{"compound": "MoRu", "space_group": "Pmmn", "method": "SG4", "formation energy per atom [eV atom⁻¹]": 0.12}
{"compound": "Pt₂RhCu₅", "space_group": "I4/mmm", "method": "vdW-DF-cx", "remark": "doubtful: it includes the strain energy of another functional's geometry", "formation energy per atom [eV atom⁻¹]": -0.05}